DFT results

[r2SCAN meta-GGA] B2 RuGa (Pm3̄m): density = 10.52 g/cm³, energy above competing phases = 5 meV/atom, cohesive energy = 4.89 eV/atom, states at Fermi level = 0.88 per eV per atom
[r2SCAN meta-GGA] Mg6GaSn2 (Immm): density = 3.41 g/cm³, energy above competing phases = 21 meV/atom, cohesive energy = 2.38 eV/atom, states at Fermi level = 0.29 per eV per atom
[r2SCAN meta-GGA] monoclinic Gd₅Ru₂O₁₂ (C2/m): density = 7.59 g/cm³, energy above competing phases = -27 meV/atom, cohesive energy = 6.44 eV/atom
[r²SCAN+U] orthorhombic vanadyl sulfate: density = 3.29 g/cm³, energy above competing phases = -20 meV/atom [measured: VO(SO4) (α, P4/n): density = 3.36 g/cm³ (powder, X-ray density)]